First-principles data

1. ordered Mg0.5Zn0.5InAsSe (Pm): DFT-PBEsol ΔH_mix relative to ZnInAsSe (R3m) and MgInAsSe (R3m) 2.761 meV/atom